First-principles data

When the As vacancy (V$_{As}$) in chalcopyrite BeSiAs$_2$ is calculated with r2SCAN with HSE06 band edges, the emission FWHM at room temperature for electron capture in charge state +1 is 0.27 eV. We ran DFT (r2SCAN) on Nb2Cr2C3 (space group C2/m) and found that its formation energy per atom is -0.38 eV/atom. When LuHI2 (space group P63/mmc) is calculated with hybrid DFT (HSE06), the computed band gap energy E$_g$ of the free-standing monolayer is 4.29 eV. We ran DFT (r2SCAN) on the (110) surface of Fe2CoGe (space group F-43m) (ending in Fe2CoGe over Fe2CoGe) and found that its WF is 4.63 eV. When the (100) surface of CuInSiS4 (space group I-4) (ending in half a plane of S over S, from the bulk band edges) is calculated with hybrid DFT (HSE06), the ionization energy is 7.17 eV. We ran DFT (r2SCAN) on the N–N complex (N$_{O}$–N$_{O}$) in IGZO (space group No. 10) (chemically ordered alloy) and found that its metastable (+/0) defect level above the top of the valence band is 1.04 eV and its metastable (0/-) defect level above the top of the valence band is 1.25 eV. When the (10-10) surface of Sr3Mg2Cu2P4 (space group P-3m1) (ending in half a plane of Sr over MgCuP2) is calculated with DFT (r2SCAN) (remark: The ionisation energy lies outside the usual range, so it may be wrong), the computed surface band gap is 0.50 eV. We ran r2SCAN with HSE06 band edges on a F-for-Se substitution (F$_{Se}$) in chalcopyrite silver aluminium selenide and found that its luminescence band width at room temperature for capture of a hole by the defect with charge -1 is 0.37 eV. We ran r2SCAN+rVV10 on the (001) surface of SrCl2·2H2O (space group C2/c) (ending in H over O and H) and found that its Δz of surface H (positive away from the slab center) is -0.57 Å. When PdMgLaGe$_2$(001) surface (space group No. 119) (terminated by half a plane of Ge, with La beneath and, on the other side, terminated by half a plane of Ge, with MgPd beneath) is calculated with DFT (r2SCAN), the γ$_{avg}$ is 1.17 J/m² and the isotropic part of the mean tensile surface stress is 1.1 N/m. We ran hybrid DFT (HSE06) on the H–C complex (H$_{i}$–C$_{i}$) in 4H-silicon carbide and found that its (+/0) defect level above the top of the valence band is 1.35 eV, its (+/0) defect level below the bottom of the conduction band is 1.79 eV, its (0/-) defect level above the top of the valence band is 2.66 eV and its (0/-) defect level below the bottom of the conduction band is 0.48 eV. When an Al-on-Ca antisite defect (Al$_{Ca}$) in Al$_2$Ca$_4$Si$_2$O$_{11}$ (space group No. 5) (4c site at fractional coordinates (0.24, 0.51, 0.22), growth optimized for forming this defect) is calculated with r2SCAN with HSE06 band edges, the defect formation energy of the +1 charge state for E$_F$ at the valence band edge is -1.38 eV, the defect formation energy of the 0 charge state for E$_F$ at the valence band edge is 3.77 eV and the defect formation energy of the -1 charge state for E$_F$ at the valence band edge is 9.21 eV.